Mg2Am3Sb3O14 (space group R-3m) was studied in r²SCAN, where its electrons per atom (filled shells, Am 6d) equals 1.1, its band centre from the valence band top (filled shells, Am 6d) equals -4.92 eV, its electrons per atom (filled shells, Am 5f) equals 6.2, its band centre from the valence band top (filled shells, Am 5f) equals -0.95 eV, its electrons per atom (filled shells, Sb 5s) equals 0.7 and its band centre from the valence band top (filled shells, Sb 5s) equals -10.27 eV.